Formula & Symmetry & Case & Theory & Result \\
\hline
orthorhombic AlTa$_2$O$_6$ & Cmmm, orthorhombic & - & r2SCANh & calculated energy band gap 1.14 eV \\
monoclinic Mn$_3$Ga$_4$ & C2/m, monoclinic & - & DFT-r2SCAN & V/N 15.5 Å^3/atom \\
orthorhombic Ba$_3$CuZn$_3$ & Imm2, orthorhombic & - & DFT-r2SCAN & bulk modulus K 22 GPa \\
Zn2SiS4 & I-4 & temperature: 300 & DFT-r2SCAN & lattice thermal conductivity along the c axis at 300 K (BTE, r2SCAN) 10.58 W m⁻¹ K⁻¹ \\